C6 Cr3 Mo2 W1 [P3m1], Mn-on-Cr substitution (MnCr) (site 2 of 3), 16.7% Mn by HSE06 hybrid DFT => density of states N(E) averaged over approximately EF ± 0.4 eV 0.208 states/eV per atom
C1 Hf2 Sb1 (112̄0) surface [P6₃/mmc], 5.1 Å film by r2SCAN meta-GGA => workfunction 3.97 eV
C2 In1 P1 Ti4 [P6̄m2], Ta-on-Ti substitution (TaTi) (site 2 of 2), 1 in 16 by DFT (PBEsol) => ΔE_sub 0.22 eV
Mo2 Nb1 Se4 Te2 [Cm], two-dimensional (2D) nanosheet, 1 layer by HSE06+D3(BJ) => theoretical bandgap 0.00 eV
La5LuO9 [P3m1], neutral O vacancy (site 7 of 9), 45-atom cell by HSE06 hybrid DFT => theoretical largest Eg near the Fermi energy 4.233 eV, theoretical electronic gap between occupied and empty levels 1.040 eV
Na4 Se4 Sn1 (001) surface [P4̄2₁c], 10.9 Å film by r2SCAN meta-GGA => surface energy 0.36 J/m2
Al1 As5 In6 P2 [Cm], neutral Al-on-P antisite (AlP) (next to 4 In), 42-atom cell, from the pure elements by r2SCAN meta-GGA => formation energy 2.78 eV
Ca2MgCu4 [I4/mcm], (101) surface, 9.0 Å film by HSE06 hybrid DFT => workfunction 3.34 eV